Calculated properties

We ran G₀W₀@r2SCAN (with r2SCAN's spin-orbit coupling added) on ilmenite sodium bismuthate in R$\bar{3}$ and found that its calculated minimum direct band gap (G0W0+SOC) is 3.18 eV and its calculated minimum direct gap minus fundamental gap from G0W0 with spin-orbit coupling is 0.15 eV.